rev-vdW-DF2//r2SCAN+rVV10 run on initially clean diamond(100)-(2×1) with symmetric dimers after adsorption of 15.8 H atoms per nm², reaction H(g) → H(surface), 1.01 nm^2 surface supercell (remark: r2SCAN+rVV10 missed its lab check on metals; r2SCAN+rVV10's magnetism here may be an artefact) finished: average reaction energy from zero to this coverage = -4.31 eV
r2SCAN run on monoclinic HfO2, P substitutional on O, O site with Hf coordination number 3 and average bond distance 2.08 Å, supercell moment 1 μB for charge +2, 0 μB for charge +1, metastable atomic arrangement for charge +1 (remark: it has rearranged away from the named sites; one charge is never the lowest (negative U); such barriers missed their lab check, and real ones can be far lower) finished: classical electron-capture energy barrier from the crossing of the configuration-coordinate curves, initial charge +2 = 0.87 eV, Marcus barrier height for electron trapping at the defect with charge +2 = 0.81 eV
DD-PBE0 run on Cl interstitial in an amorphous In-Zn mixed oxide (In:Zn = 1:3 by moles of metal), site average, E_F at the conduction-band edge, referenced to ½Cl2 (remark: a learned potential made the glass; not checked against measurements) finished: formation energy in charge state -1 = -0.52 eV
r2SCAN run on alpha-Al2O3 [R-3c], Mg on Al's site next to interstitial H, in its lowest form at each charge (remark: the pair may not be bound; not checked against measurements) finished: (0/2−) level relative to the valence band maximum = 5.16 eV, pressure coefficient of ε(0/-2) − E_V = 13 meV/GPa, shift per unit pressure of the (0/-2) trap depth measured from the conduction band edge, E_C − E_T = 36 meV/GPa
HSE06 run on monoclinic ZrO2 [P21/c], Co on Zr's site (remark: this method missed its lab check on levels) finished: free-to-bound emission linewidth at room temperature (electron capture in charge state -1) = 0.67 eV
r2SCAN-D4//ωB97X-D3(BJ) run on gas-phase dissociative ionization e⁻ + MoCl4(OEt) → MoCl4 + OEt⁺ (rearranged) + 2 e⁻ (remark: not checked against measurements) finished: reaction threshold energy from thermochemistry at 0 K = 8.76 eV
HSE06 run on InGaZnO4 [P2/m], Si on Ga's site next to a vacancy of Zn, Ga and Zn ordered in rows, charge 0, spin 1/2, about C1 symmetry, nucleus: Si with 4 O at 1.62 to 1.68 Å, part of the defect, 5.26 Å from the atom with the most spin (remark: this charge is never the stable one) finished: site spin magnetisation (Voronoi-cell integration) = 0.000 electrons
rev-vdW-DF2 run on the reaction H2O* + Cl* → HCl* + OH* on Si-terminated PtSi(011) (axes b < a < c) (remark: not checked against measurements) finished: ΔE_r (each adsorbed species calculated separately) = 0.36 eV
RPBE//rev-vdW-DF2 run on elementary step Al(N(CH3)2)(ads) → Al(ads) + N(CH3)2(ads) on the mixed Al/Ni-terminated NiAl(110) surface (remark: this method puts whole depositions too far uphill) finished: ΔE_r (each adsorbed species calculated separately) = 1.53 eV
r2SCAN + a Boltzmann size-effect model run on LuRh3B2 [#191], (10-10) single crystal, transport along [0001], fully diffuse surface scattering (p = 0) (remark: not checked against measurements; its bulk resistivity comes from a calculation that missed its lab check) finished: line resistivity at 295 K (5 nm CD, aspect ratio 1) = 21.7 μΩ cm, line resistivity at 295 K (10 nm CD, aspect ratio 1) = 18.8 μΩ cm, line resistivity at 295 K (20 nm CD, aspect ratio 1) = 17.3 μΩ cm
transition-state theory on r2SCAN+rVV10 run on clean TiN(100), reaction Mo(PhEt)2 → C16H19Mo* + H* (by C-H scission, on the surface's metal atoms; Mo(PhEt)2 = bis(ethylbenzene)molybdenum) at a full inhibitor layer of bis(dimethylamino)dimethylsilane (bound by SiMe2(NMe2)2 → SiC4H12N* + C2H6N*; 1.1 per nm²), 10 Pa gas pressure, 1.78 nm² cell (remark: not checked against measurements; a structure isn't fully relaxed; with estimated vibrations) finished: log10 of the reaction probability per surface collision at 250 °C = -15.2
r2SCAN run on ZrO2 in the polar orthorhombic Pca2₁ phase with Y on 6.25% of the cation sublattice, layered by filling adjacent cation planes ⊥ b in turn, and charge-compensating vacancies on 1.56% of O sites, Zr30Y2O63 supercell, zero stress (remark: not checked against measurements) finished: B_H = 198 GPa, arithmetic mean of the Voigt and Reuss shear moduli = 97 GPa